Computed values

## GaSb (F-43m) with 6.25% of the Sb atoms replaced by S (1.1×10²¹ cm⁻³), neutral dopants periodically arranged on sites of -43m symmetry, undoped lattice constants from r2SCAN+rVV10
r2SCAN meta-GGA results
remark: not checked against measurements
mean nearest-neighbour distance of sulfur: 2.520 Å
displacement of the S atom from its ideal lattice site: 0.00 Å
avg. NN bond length of the replaced host atom (undoped): 2.643 Å